First-principles data

compound  system  theory  Sb-O WBO (bond to leaving group)  charge of the central Sb in Knizia's intrinsic atomic orbital scheme [e]  IAO charge on the leaving O [e]
second transition state in the aqueous cleavage of the Sb-O bond of Sb(OH)2-OSb(OH)2 (a cluster model of the native oxide of a III-V compound of Sb) by HF  3 further explicit waters, etchant at 1 mol/L, associative path; at this point: 2 H transfers  ωB97M-V/SMD//B3LYP-D4  0.49  1.61  -0.99